Calculated properties

Crystal & Space group & System & Method & Remark & Result \\
\hline
adsorbate-free Si(100) with buckled Si-Si dimers in a p(2×2) arrangement & - & Ru atom (in O4Ru; bonded to 4 O) of reacted RuO4 (inserted into a surface Si-Si bond), coverage = 0.85/nm2 & r²SCAN on r²SCAN+rVV10 geometries & other products may be lower & Bader atomic charge q(Ru) in the electronic ground state 1.15 e; site-resolved Ru spin moment in the electronic ground state 1.65 μ_B \\
pristine ruthenium (0001) substrate & - & surface Ru atom (bonded to H and 9 Ru; level with the adsorbate-free surface's top heavy atom; one of 4 alike) beside intact adsorbed Hf(NEt2)4, coverage = 0.63/nm2 & r²SCAN on r²SCAN+rVV10 geometries & - & Bader atomic charge q(Ru) in the electronic ground state -0.02 e; final-state partial charge on Ru from Bader analysis, including the charge of the core hole -0.29 e \\
rhodium aluminide (RhAl) & #221 & vacancy-mediated Ru diffusion, starting from Ru_Al + V_Al, lowest-energy pair with Ru moved to the Rh site & DFT (r2SCAN) & - & Bader charge on Ru in the most stable configuration -1.78 e; magnetic moment of Ru in the lowest-energy state 0 μ_B; defect-induced volume change upon relaxation, lowest-energy state -3.8 Å3; d_min(Ru-Al) in the lowest-energy configuration 2.52 angstrom; d_min(Ru-Rh) in the lowest-energy configuration 2.57 angstrom \\